First-principles data

Y2ScRu in Imm2 by r2SCAN -> CIELAB lightness L* 75, a* value -2, b* 1, CIELAB chroma C* 2
tetragonal YCu₄Ge₂ in P4₂/mnm by r2SCAN -> CIELAB lightness L* 77, a* value -1, b* 4, CIELAB chroma C* 4